## BaCa2Bi2 intermetallic (space group P-3m1, #164)
HISS results
conduction-band effective mass: 0.47 mₑ

## CaH2CdO2Cl2 (space group P3m1, #156)
LDA results
conduction-band effective mass: 0.43 mₑ

## cesium sodium lithium selenide (Cs4Na3LiSe4) (space group I-42m, #121)
LDA results
conduction-band effective mass: 0.23 mₑ

## CdTa2O6 (space group C2/m)
GGA-PBEsol results
conduction-band effective mass: 0.90 mₑ

## copper gallium aluminum telluride (Cu2GaAlTe4) (space group I-4, #82)
r²SCAN results
conduction-band effective mass: 0.23 mₑ

## potassium rubidium scandium selenide (K2RbSc3Se6) (space group Cm, #8)
WC results
remark: doubtful
conduction-band effective mass: 0.80 mₑ

## mercury thallium chloride (HgTl2Cl2) (space group I4/mmm, #139)
LDA results
conduction-band effective mass: 0.34 mₑ

## SnGeTe4 (space group P-42c, #112)
HISS results
remark: doubtful: it relaxed to a cell whose proportions differ from the given one's by over 8%
conduction-band effective mass: 0.16 mₑ

## cesium barium zinc selenide (Cs2BaZn2Se4) (space group C2/m, #12)
GGA-PBEsol results
conduction-band effective mass: 0.23 mₑ

## beryllium cadmium zinc sulfide (Be3CdZn3S7) (space group R3m, #160)
GGA-PBEsol results
conduction-band effective mass: 0.31 mₑ

## zirconium ruthenium iodide (ZrRuI6) (space group P31m, #157)
rVV10 results
conduction-band effective mass: 1.20 mₑ

## zinc molybdenum nitride (ZnMoN2) (space group P6_3/mmc, #194)
LDA (VWN) results
remark: doubtful: the gap is so narrow that the bands may be inverted
conduction-band effective mass: 0.50 mₑ

## lithium silver bromide (Li3AgBr4) (space group I-42m, #121)
PBEsol+D3(BJ) results
conduction-band effective mass: 0.37 mₑ

## ZnGeN2 (space group R-3m, #166)
GLLB-SC results
conduction-band effective mass: 0.35 mₑ

## BeZn5Se6 (space group P3m1)
SOGGA results
conduction-band effective mass: 0.11 mₑ

## lithium gallium sulfide (LiGaS2) (space group P-4m2, #115)
PBEsol+SOC results
conduction-band effective mass: 0.24 mₑ

## Zn4SeS2Te (space group Cm)
N12 results
conduction-band effective mass: 0.16 mₑ

## Zn2CdHgS3Se (space group Amm2, #38)
r²SCAN results
conduction-band effective mass: 0.12 mₑ

## CaMgTl2BrCl5 (space group P1, #1)
r²SCAN results
remark: doubtful
conduction-band effective mass: 0.47 mₑ

## tin lead selenide (Sn2Pb3Se6) (space group C2, #5)
HSE03 results
conduction-band effective mass: 0.41 mₑ

## Ba2HgO2Cl2 (space group C2/m)
r²SCAN results
conduction-band effective mass: 0.63 mₑ

## radium tin chloride (RaSnCl6) (space group R-3, #148)
rev-vdW-DF2 results
conduction-band effective mass: 0.61 mₑ

## rubidium sodium technetium oxide (Rb2NaTcO4) (space group I-4, #82)
r²SCAN results
conduction-band effective mass: 1.66 mₑ

## CdBe5S5Se (space group P3m1, #156)
HSEsol results
conduction-band effective mass: 0.63 mₑ